* Na13Mg4(CO3)8Cl5 (F23): r²SCAN cell volume per atom 12.8 Å^3/atom
* CrRbSCl (No. 129): r²SCAN+rVV10 ΔH$_f$ -1.52 eV per atom
* Hf2BCl2 (R-3m), wavelength: 633, thickness: 10: r²SCAN+rVV10, for the best-conducting or the mean polarisation lowest plasmon energy (best-conducting or mean polarization) 11.72 eV, photon energy at which the interband ε$_2$ reaches 1 for the best-conducting or the mean polarization 1.26 eV
* strontium tantalum oxide (Sr$_3$Ta$_2$O$_8$) (No. 6): r²SCAN total (electronic + ionic) dielectric constant 37.5
* lithium cadmium oxide (Li$_5$CdO$_3$) (No. 12): r²SCAN ΔH$_f$ -1.74 eV per atom
* strontium ruthenium rhodium phosphide (Sr$_3$RuRh$_5$P$_6$) (No. 5): GGA-PBEsol minimum eigenvalue of the electron-phonon resistivity tensor ρ$_e$-ph at 300 K 156.52 μΩ-cm, electrical resistivity anisotropy ratio (max/min) 2.19, Ziman resistivity ρ$_e$-ph at T = 77 K 28.41 μΩ-cm, temperature coefficient of the phonon-limited resistivity at 300 K 0.391 % per K, Drude scattering time τ at 300 K 8.0 fs, ħω_p (PBEsol) 1.65 eV
* potassium niobium nitride (KNbN$_2$) (No. 166): r²SCAN+rVV10 ρ$_{calc}$ 4.89 g/cm3, energy relative to competing phases 79 meV atom⁻¹, cohesive energy per atom 5.27 eV per atom
* calcium pernitride (No. 139): GGA-PBEsol electrical resistivity of a square nanowire 8 nm wide at 300 K 14.2 μΩ-cm, phonon-limited resistivity–density product at 300 K 44.8 μΩ cm g/cm³
* barium nickel titanium oxide (Ba$_2$NiTiO$_6$) (No. 166): r²SCAN+rVV10 ΔH$_f$ -2.71 eV per atom
* Zr$_3$In intermetallic (No. 221): PBEsol with the coupling to phonons electronic specific heat coefficient γ 8.32 mJ/(mol K²)
* LaTaO4 (Cmc21): r²SCAN ρ$_{calc}$ 7.76 g/cm3, energy relative to competing phases -49 meV atom⁻¹, cohesive energy per atom 7.39 eV per atom
* Rb2NaCuS2 (Ibam): r²SCAN+rVV10 cell volume per atom 26.1 Å^3/atom